First-principles data

Task: estimate the r²SCAN+rVV10 result for Fd-3m C(111) on P42/mnm TiO2(110).
Answer: minimum interfacial distance 1.39 angstrom